DFT results

| compound | space group | functional | average volume per atom [Å3/atom] |
|---|---|---|---|
| BiLaS | P4/nmm, #129 | mBEEF | 28 |